- BaCu$_{2}$O$_{4}$ (space group Pnma): DFT-HSE06 computed smallest direct gap 3.20 eV
- Al$_{13}$O$_{20}$ (space group C2/m): DFT-r2SCAN V/N 9.5 A^3/atom
- TiTaAuN (space group P-3m1): DFT-r2SCAN compression modulus 207 GPa
- Ba$_{3}$Bi$_{2}$O$_{8}$ (space group C2/c), spin-restricted: DFT-r2SCAN V/N 17.8 A^3/atom
- W$_{7}$Zn (space group Im-3m): DFT-r2SCAN compression modulus 293 GPa
- CrZr$_{2}$VN$_{4}$(10-10) surface (space group P6$_{3}$/mmc): DFT-r2SCAN γ$_{surf}$ 1.51 J m⁻²
- ordered CsSbTe$_{0.5}$S$_{1.5}$ (space group P-1): r²SCAN+rVV10 enthalpy of formation -0.80 eV atom⁻¹
- LiPa$_{3}$O$_{8}$ (space group Pm-3m): HSEsol V/N 12.1 A^3/atom
- Cs$_{3}$Na$_{2}$Ti$_{8}$O$_{18}$ (space group Pm): DFT-r2SCAN V/N 14.4 A^3/atom
- Ce$_{2}$Ta$_{2}$C$_{3}$(0001) surface (space group R-3m): DFT-r2SCAN work function φ 3.51 eV
- Ba$_{3}$Y$_{4}$O$_{9}$ (space group R3): DFT-r2SCAN enthalpy of formation -3.47 eV atom⁻¹
- MgBeSi2As4 (space group I-4), (100) surface: DFT-r2SCAN ionisation energy 4.90 eV
- MgAuW$_{3}$N$_{5}$ (space group R3m): DFT-r2SCAN shear modulus μ 152 GPa, Young's modulus E 387 GPa
- La3Si6N11 (space group P4bm), ion: Cu, by: interstitial, directions: 1: a search for hops corrected in HSE06 (with a learned potential, which alone relaxed some or all structures) HSE06 diffusion barrier for interstitial copper along the most favourable path 3.47 eV
- AlIrTa$_{2}$O$_{8}$ (space group Cmm2): DFT-HSE06 computed smallest direct gap 3.04 eV, ρ 9.17 g/cc, energy relative to the most stable decomposition products 33 meV per atom
- Ca$_{3}$Cd$_{2}$O$_{5}$ (space group C2/m): QSGW QSGW direct band gap 5.67 eV
- ordered In$_{0.5}$GaAl$_{0.5}$O$_{3}$ (space group P2$_{1}$/m): DFT-r2SCAN ρ 5.64 g/cc, E$_{coh}$ per atom 5.17 eV atom⁻¹
- Al$_{3}$VO$_{6}$(021) surface (space group Pna2$_{1}$): r²SCAN+U (remark: may be polar) γ$_{surf}$ 1.80 J m⁻²
- MoIrPt$_{2}$ (space group I4/mmm): DFT-r2SCAN (remark: the magnetic order is undecided) net magnetization 0.10 μB/atom
- sillenite-type Bi$_{12}$GeO$_{20}$: r²SCAN+rVV10 ρ 9.31 g/cc, E$_{coh}$ per atom 4.20 eV atom⁻¹ [measured: density 9230 kg/m³ (cubic, single crystal)]
- CuMg$_{20}$MnO$_{24}$ (space group P2/m): r²SCAN+U V/N 9.6 A^3/atom
- K$_{3}$CaMg$_{5}$Al$_{3}$P$_{8}$ (space group P1): DFT-HSE06 computed energy band gap 2.35 eV
- LiBaP(11-22) surface (space group P-6m2): the study of adsorption in HSE06 (starting from r²SCAN's structures) energy of adsorption of CO from the Heyd–Scuseria–Ernzerhof (HSE06) functional -0.81 eV
- HfZrO4 (space group I41/a): DFT-r2SCAN net magnetization 0.00 μB/atom